Computed values

At the DFT-HSE06 level, a H–vacancy defect pair (H_i–V_O) in α-quartz GeO2 (P3121) (charge 0, spin 1/2, about C1 symmetry, nucleus: Ge with 3 O at 1.79 to 1.81 Å, with the most spin) (remark: this charge is never the stable one) shows a ⁷³Ge NQCC (eQV_zz/h) of 34.8 MHz, an EFG asymmetry parameter η of 0.21, an integrated spin magnetization in the atom's Voronoi volume of 0.384 electrons, a local s-channel spin population (PAW-sphere projection) of 0.188 electrons, a p-projected spin magnetization within the atom's PAW sphere of 0.104 electrons and a d-projected spin magnetization within the atom's PAW sphere of 0.002 electrons.

At the PBEsol on HSE06 geometries level, Ge at the N position in GaN (charge +2, spin 3/2, about C3v symmetry, nucleus: Ge with 4 Ga at 2.39 to 2.41 Å, part of the defect and with the most spin) shows a ⁷³Ge NQCC (eQV_zz/h) of -0.09 MHz and an integrated spin magnetization in the atom's Voronoi volume of 1.131 electrons.